At the transition-state theory on rev-vdW-DF2//r²SCAN+rVV10 level, the reaction Ru(tmm)(CO)3 → Ru(tmm)(CO)2* + CO (Ru(tmm)(CO)3 = tricarbonyl(trimethylenemethane)ruthenium) at a full inhibitor layer of (dimethylamino)trimethylsilane (bound by SiMe3(NMe2) + H* → SiC3H9* + C2H7N; 3.4 per nm²) on dimerized Si(100)-(2×1) slab bearing one OH per dimer along one side of the row and one H per dimer along the other (1.18 nm² cell, gas at 10 Pa) (remark: not checked against measurements; a surface atom is drawn up, over an unknown barrier; from a constrained structure, not a true saddle; its electronic state is in doubt; other bonds change too; the final products' energy is unknown; with estimated vibrations) shows a lg(r_net / s⁻¹) per site, competing pathways excluded, T = 150 °C of -59.6, a lg(r_net / s⁻¹) per site, competing pathways excluded, T = 250 °C of -48.3 and a lg(r_net / s⁻¹) per site, competing pathways excluded, T = 350 °C of -40.6. According to optB88-vdW//r²SCAN+rVV10, the reaction Hf(NMe2)4 → C8H23HfN4* + H* (by C-H scission; Hf(NMe2)4 = tetrakis(dimethylamido)hafnium) at a full inhibitor layer of pinacolborane (bound by HBpin → BC6H12O2* + ½ H2; 2.7 per nm²), less one molecule per cell, on clean (110) surface of tungsten (1.48 nm² cell) (remark: not checked against measurements) has a transition-state energy relative to the separated reactants of -0.53 eV, a surface reaction barrier starting from the adsorbed state of 0.85 eV and a transition-state energy difference between the inhibited and uninhibited surfaces (inhibited − uninhibited, each at its best site) of 2.40 eV. According to r²SCAN+rVV10, the reaction Ru(tmm)(CO)3 → Ru(tmm)(CO)2* + CO* (Ru(tmm)(CO)3 = tricarbonyl(trimethylenemethane)ruthenium) at a full inhibitor layer of iodoethane (bound by EtI → C2H5* + I*; 1.7 per nm²) on bare TiN(100) slab (1.78 nm² cell) (remark: an unconfirmed saddle) has a Bader charge on the reacting Ti atom in the transition state of 1.86 e, a Bader charge on the reacting Ru atom in the transition state of 0.78 e and a Bader charge on the reacting C atom in the transition state of 0.81 e. According to HSE06-D3(BJ)//r²SCAN+rVV10, the reaction [C4H10O3Si]H* + HfCl4 → [C4H10O3Si]HfCl3* + HCl at a full inhibitor layer of butyltrihydroxysilane (bound by Si(nBu)(OH)3 + OH* → SiC4H11O3* + H2O; 4.2 per nm²), less one molecule per cell, on amorphous HfO2 with 6.7 OH per nm² (1.19 nm² cell) (remark: not checked against measurements; an unconfirmed saddle; one patch of a glass that a learned potential made; the reference layer relaxed to a lower form) has a transition-state energy relative to the separated reactants of -0.36 eV and a surface reaction barrier starting from the adsorbed state of 1.33 eV.